InAl4P4As (R3m), neutral As vacancy (V_As), 40-atom supercell; PBEsol (remark: doubtful: the moment doesn't fit the electron count, so bands are partly filled on this k-mesh); net spin magnetisation per cell 0.778 μ_B; max. atomic spin moment m_s 0.066 μ_B